First-principles data

According to r2SCAN+rVV10, tetragonal Cl6MgNiRb2 (P4/mmm) has an energy of formation of -1.9 eV/atom. At the r2SCAN level, tetragonal CoNNa2 (P4/mmm) shows an energy of formation of -0.1 eV/atom. According to r2SCAN, CsRbPt (Pnma) has an energy of formation of -0.1 eV/atom. At the r2SCAN level, HfNiB (Pnma) shows an energy of formation of -0.6 eV/atom. According to r2SCAN, Zr6RuCdZn (P-6) has an energy of formation of -0.2 eV/atom. According to PBE, FeSi4P4 (P1) has an energy of formation of -0.3 eV/atom. According to r2SCAN, rhombohedral Mg3Y2Zn3 (R3m) has an energy of formation of -0.3 eV/atom. At the r2SCAN+U level, trigonal Cl6CoPd2 (P-31m) shows an energy of formation of -0.7 eV/atom. According to r2SCAN+U, monoclinic sodium trivanadate (P2/c) has an energy of formation of -2.3 eV/atom. According to r2SCAN, monoclinic Al3InTe6 (Cm) has an energy of formation of -0.5 eV/atom. At the r2SCAN level, hexagonal CaF6KLa (P-6) shows an energy of formation of -4.1 eV/atom. At the r2SCAN level, ScMnSb2 (P-3m1) shows an energy of formation of -0.6 eV/atom. According to r2SCAN, tetragonal KMo8O12Sr (P4/m) has an energy of formation of -2.0 eV/atom. According to r2SCAN, rhombohedral Rh3Te8 (R-3) has an energy of formation of -0.4 eV/atom. According to r2SCAN, hexagonal N3TaZr (P63mc) has an energy of formation of -1.4 eV/atom. According to r2SCAN+U, tetragonal O6Ra2ReTi (P4mm) has an energy of formation of -2.8 eV/atom.